DFT results

LDA run on AlIn2PdPtRhZr3 (Pm, no. 6) (remark: doubtful: it includes the strain energy of another functional's geometry) finished: mixing energy relative to Zr3Rh2PdAlIn2 and Zr3Pt2PdAlIn2 in the Amm2 structure = -7.978 meV/atom